Computed values

Formula & Symmetry & System & Functional & Remark & Result \\
\hline
FeGa3 & P42/mnm, tetragonal & Rh_Ga (2-fold site), 1/24 substitution & LDA & doubtful: the moment doesn't fit the electron count, so bands are partly filled on this k-mesh & net magnetic moment of the simulation cell (spin only) 1.686 Bohr magnetons; largest local spin magnetic moment μ_spin 0.538 Bohr magnetons \\
ordered Sr0.5Ca0.5RuPb2O6 & P-1, triclinic & - & mBEEF & doubtful: it includes the strain energy of another functional's geometry & energy of mixing ΔE_mix (reference states: SrRuPb2O6 and CaRuPb2O6, both in space group P21/c) 5.568 meV per atom \\
ScPt5Pd2 & C2/m, monoclinic & Ni_Pt (next to 8 Pt and 4 Sc), 1/20 substitution & PBEsol & - & substitutional energy 0.54 eV \\
RbLiPbCl6 & P312, trigonal & - & HSE06 & - & calculated band gap 3.09 eV \\
As2OS2 & P1, triclinic & 2D form, thickness of 2 layers & LDA & - & CBM depth below vacuum 4.01 eV \\
HfTiZr6Pd4 & I4mm & - & HISS & - & calculated band gap 0.00 eV \\
Ta3WTi2C6 & P-1 & neutral Ti vacancy, 24-atom cell & PBEsol & - & DOS near EF (about ±0.4 eV) 0.286 states/eV per atom \\
Fe2Co2Al7 & C2/m, monoclinic & (010) face, 11.1 Å slab & HSE03 & doubtful: it includes the strain energy of another functional's geometry & surface formation energy 1.81 J m⁻² \\
Hf5Ga & Cmmm, orthorhombic & (010) face, 19.6 Å slab & HSE06 & - & DOS near EF (about ±0.2 eV) 1.016 states/eV per atom \\
Sc8RuPtPd4Zn2 & C2/m, monoclinic & - & SevenNet-l3i5 (machine-learned potential) & - & transverse acoustic velocity vT in polycrystalline form 1.662 km s⁻¹; Debye characteristic temperature from elastic data 213.5 K \\
Mg4La2IrCu & Amm2, orthorhombic & - & r²SCAN+SOC & - & DOS near EF (about ±0.4 eV) 0.563 states/eV per atom \\
K2PbHgCl6 & R3, rhombohedral & Sr_K (site 2 of 2), 1/6 substitution & PBEsol & - & net magnetic moment of the simulation cell (spin only) 0.989 Bohr magnetons; largest local spin magnetic moment μ_spin 0.367 Bohr magnetons \\
CsPbTlCl6 & P312, trigonal & (11-20) face, 14.4 Å slab & HSE06 & - & ionization potential 7.62 eV \\
PoHgSe2 & C2/m, monoclinic & 2D form, 1 layer thick & HSE06+D3 & - & CBM depth below vacuum 3.64 eV \\
ordered Ta0.2Nb0.8Mn & P4/mmm, tetragonal & (110) face, 8.6 Å slab & r2SCAN & - & surface formation energy 2.46 J m⁻² \\
ordered TaTi3Si2.5Ge1.5 & Pm, monoclinic & Mo_Ta (next to 3 Ge, 5 Si, 2 Ta and 2 Ti), 1/4 substitution & rev-vdW-DF2 & doubtful: it includes the strain energy of another functional's geometry & substitutional energy 0.41 eV \\
SrZnAsF & - & (100)-oriented slab, roughly 8 angstroms thick & HSEsol & - & calculated band gap 1.73 eV \\
CdHg2S2Se & C2, monoclinic & neutral Cu_i, 24-atom simulation cell, with respect to the elemental phases & HSE06+D3(BJ) & doubtful: it includes the strain energy of another functional's geometry & formation energy E_f 1.24 eV \\
Au2Cu4Sn5Bi & P3m1, trigonal & - & PBEsol & - & DOS near EF (about ±0.4 eV) 0.362 states/eV per atom \\
Pd7BiTe2 & I4/mmm, tetragonal & (100) face, 8.7 Å slab & HSE06 & - & calculated band gap 0.00 eV \\
LaZnSi & P63/mmc & (11-20) surface, 8.3 Å film & PBEsol & - & surface formation energy 1.42 J m⁻² \\
CaPd2PAs & I4mm, tetragonal & (100) face, 8.4 Å slab & PBEsol & - & DOS near EF (about ±0.2 eV) 0.379 states/eV per atom \\
Nb2CuSi2 & Immm & - & PET-OMAD-S (machine-learned potential) & - & lowest zone-centre optic mode frequency (negative when imaginary) 119.8 1/cm \\
ordered Cs0.5Rb1.5PdH2 & Amm2, orthorhombic & - & N12 & - & isotropic aggregate VP 2.237 km s⁻¹; transverse acoustic velocity vT in polycrystalline form 1.240 km s⁻¹; Debye characteristic temperature from elastic data 141.1 K \\